{"compound": "MnZnOTe", "space_group": "P3m1", "method": "SevenNet-l3i5 (machine-learned potential)", "lowest optical phonon at the zone centre (negative if imaginary) [cm⁻¹]": 55.83}
{"compound": "Zn2GeSiN4", "space_group": "Pc", "system": "neutral Si-on-Ge antisite, 32-atom cell, from the pure elements", "method": "revPBE+D3", "remark": "doubtful: it includes the strain energy of another functional's geometry", "defect formation energy [eV]": -2.36}
{"compound": "MgSnO2I2", "space_group": "Pmm2", "system": "sheet, 2 layers", "method": "PBE+D3", "remark": "doubtful", "work function [eV]": 5.75}
{"compound": "hcp Cu", "space_group": "P63/mmc", "system": "(0001) surface, 14.9 Å film", "method": "rSCAN", "work function [eV]": 4.97, "expt.": "Cu (fcc, Fm-3m): work function = 4.4 eV (polycrystal)"}